Calculated properties

crystal & space group & system & theory & remark & surface energy per unit area [J/m^2] \\
\hline
Ga₂S₃ (011̄8) & R3̄m, rhombohedral & - & r²SCAN+rVV10 & perhaps lowered by a distortion & 0.3 \\
Pb₂NiTeO₆ (100) & C2/m, monoclinic & - & r2SCAN meta-GGA & - & 0.7 \\
WSeS (101̄1) & P6̄m2, hexagonal & - & r²SCAN+rVV10 & may be polar & 1.5 \\
NaAg₃In₄S₈ (022̄1) & R3̄m, rhombohedral & - & r2SCAN meta-GGA & perhaps lowered by a distortion & 0.5 \\
BeGaBO₄ (110) & I2₁2₁2₁, orthorhombic & - & r2SCAN meta-GGA & may be polar & 2.3 \\
Cs2Te3 & Cmc21 & (221) surface & r2SCAN meta-GGA & - & 0.2 \\
HfSnO₄ (110) & Cmmm, orthorhombic & - & r2SCAN meta-GGA & - & 1.4 \\
Bi2WO6 & Pca21 & (131) surface & r2SCAN meta-GGA & - & 0.6 \\
BaTe3O8 & P42/m & (101) surface & r²SCAN+rVV10 & - & 0.9 \\
BaSrLa₂O₄ (100) & P4/mmm, tetragonal & - & r2SCAN meta-GGA & - & 0.6 \\
BaPd₄Sb₄ (001) & I4/m, tetragonal & - & r2SCAN meta-GGA & - & 0.5 \\
BaCu₂GeO₄ (100) & I4₁/acd, tetragonal & - & r²SCAN+U & - & 0.5 \\